DFT results

Formula & Symmetry & System & Theory & Remark & Result & experiment \\
\hline
SbAs & R3m, rhombohedral & neutral vacant Sb site (VSb), 32-atom cell & GGA-PBEsol & - & density of states N(E) averaged over approximately E_F ± 0.4 eV 0.326 states/eV per atom & - \\
Ga₂Mg₄Ag₂Se₃S₅ & P1, triclinic & - & mBJ & - & calculated band gap 2.97 eV & - \\
NiAgCu2 & I-4m2 & - & GGA-PBEsol & - & density of states N(E) averaged over approximately E_F ± 0.2 eV 0.478 states/eV per atom; mean Fermi velocity ⟨v_F⟩ 5.770 10⁵ m/s; Hill-averaged shear modulus G_H 50.15 GPa; modulus of elasticity (Hill average) 136.7 GPa; C11 194.1 GPa; C12 153.8 GPa & - \\
LT-PtTiGe & - & Ir incorporated on the Pt sublattice (IrPt), 1 in 8 & GGA-PBE & doubtful & net spin magnetic moment per cell 0.354 μB; largest local spin magnetic moment μ_spin 0.040 μB & - \\
CdAg & - & slab model of the (11-20) surface, about 8 Å thick, with Zn for the outermost Ag & GGA-PBEsol & - & calculated band gap 0.00 eV & - \\
ordered AlP₀.₅As₀.₅ (11-20) & P3m1, trigonal & 5.9 Å film & GGA-PBEsol & - & E_vac − E_VBM 5.58 eV & - \\
thortveitite-type Y₂Si₂O₇ & - & - & WC & doubtful: it includes the strain energy of another functional's geometry & formation energy per atom -3.28 eV/atom & - \\
BeGeAs₂ & R3m, rhombohedral & - & SevenNet-l3i5 (machine-learned potential) & - & frequency of the lowest Γ-point optical mode (negative values denote imaginary frequencies) 61.67 cm-1 & - \\
ordered CrP₀.₅As₀.₅ (100) & Pmn2₁, orthorhombic & 9.3 Å film & GGA-PBEsol & doubtful & mean distance to the closest neighbouring atom 2.286 angstrom; distance between the top and bottom atomic planes of the slab 8.050 angstrom; shortest nearest-neighbor distance 2.185 angstrom & - \\
Ta₃Te₄S₂ & - & nanosheet & DFT-LDA & doubtful: it includes the strain energy of another functional's geometry & E_mix (reference: TaS₂ and TaTe₂ sheets of the same type) 5.924 meV per atom & - \\
rutile GeO₂ (100) & P4₂/mnm, tetragonal & 11.1 Å film & PBE+D3 & - & electron affinity χ 6.24 eV & - \\
A15 AlNb₃ & - & W incorporated on the Nb sublattice (WNb), 1 in 24 & LAK & doubtful: it includes the strain energy of another functional's geometry & ΔE_sub 0.34 eV & - \\
ordered GaSe₀.₅S₀.₅ & P3m1, trigonal & nanosheet, 2 layers & HSE06@PBE & - & calculated lowest direct bandgap 2.655 eV & - \\
CrSiTe₃ & - & nanosheet & GGA-PBE & - & electron affinity χ 4.45 eV & - \\
rutile HfO₂ (100) & P4₂/mnm, tetragonal & 7.3 Å film & GGA-PBEsol & - & electron affinity χ 3.94 eV & HfO2 (phase not stated): electron affinity 2.7 eV \\
ScGa3Al2N6 & P3m1 & Sn substituting for Al (site 2 of 2), 25% Sn & PW91 & doubtful: the moment doesn't fit the electron count, so bands are partly filled on this k-mesh & net spin magnetic moment per cell 0.625 μB; largest local spin magnetic moment μ_spin 0.074 μB & - \\
ScKO₂ (11-20) & R-3m, rhombohedral & 9.6 Å film & GGA-PBE & - & calculated lowest direct bandgap 2.753 eV & - \\
ZrPI & P3m1, trigonal & nanosheet, 2 layers & PBE+D3(BJ) & - & mean distance to the closest neighbouring atom 2.697 angstrom; thickness d from the bottommost to the topmost atom 9.615 angstrom; average interlayer distance d 6.323 angstrom & - \\
In₄Te₂SeS & Pm, monoclinic & nanosheet, 1 layer & PBE+D3(BJ) & - & mean distance to the closest neighbouring atom 2.669 angstrom; thickness d from the bottommost to the topmost atom 5.774 angstrom; a 4.141 angstrom; cell length b 7.120 angstrom & - \\
ordered HfSi₀.₅Ge₀.₅ & Pmmm, orthorhombic & - & GGA-PBE & - & V/N 18.4 Å³/atom & - \\
Al₄N₂SbP & Pm, monoclinic & neutral P antisite on the Sb site (PSb), 32-atom cell & GGA-PBE & - & mean radial displacement of the defect's first coordination shell (positive outward) -0.220 angstrom; largest displacement magnitude among host-lattice atoms 0.273 angstrom & - \\
ordered Al₀.₇₅In₀.₂₅ & R-3m, rhombohedral & neutral vacant Al site (VAl), under -1.5% of biaxial strain in the (111) plane, 36-atom cell & GGA-PBE & - & mean radial displacement of the defect's first coordination shell (positive outward) -0.052 angstrom; largest displacement magnitude among host-lattice atoms 0.288 angstrom & - \\
TiZrHf₂O₈ & C222, orthorhombic & S incorporated on the O sublattice (SO) (next to 1 Hf, 1 Ti and 1 Zr), 1 in 32 & rev-vdW-DF2 & doubtful: it includes the strain energy of another functional's geometry & ΔE_sub 4.20 eV & - \\
TiTa₂C₃ (001) & Immm, orthorhombic & 9.4 Å film & GGA-PBE & - & vacuum work function 4.07 eV & - \\
Hf3TiN4 & Pm-3m & O substituting for N (next to 4 Hf and 2 Ti), 1 in 16 & MACE-MPA-0 (machine-learned potential) & - & ΔE_sub -1.59 eV & - \\
Bi₂As₂S₃Te₃ & - & nanosheet & GGA-PBE & - & mean distance to the closest neighbouring atom 2.671 angstrom; thickness d from the bottommost to the topmost atom 7.312 angstrom; a 4.022 angstrom; cell length b 7.107 angstrom; average distance d_avg from As to the 3 nearest atoms 2.492 angstrom & - \\
chalcopyrite CdGeAs₂ (110) & I-42d, tetragonal & 8.4 Å film & GGA-PBE & - & E_vac − E_VBM 4.87 eV & - \\
SiGe2N4 & P21/m & (010) surface, 6.0 Å film & PBE0@PBE & - & calculated lowest direct bandgap 3.339 eV & - \\
TaSi₄C₅ & P3m1, trigonal & - & r²SCAN & - & a 3.138 angstrom; c-axis lattice parameter 13.07 angstrom & - \\
TiSnS2Se2 & Cm & sheet, 1 layer & r²SCAN+rVV10 & - & calculated band gap 0.00 eV & - \\
ordered Ge₀.₅Si₀.₅O₂ & I4₁md, tetragonal & - & r²SCAN & - & V/N 8.6 Å³/atom & - \\
Ga₂InAs₃ & P3m1, trigonal & neutral Ga antisite on the As site (GaAs) (site 3 of 6), 36-atom cell, from the pure elements & GGA-PBE & - & defect formation energy 1.95 eV & - \\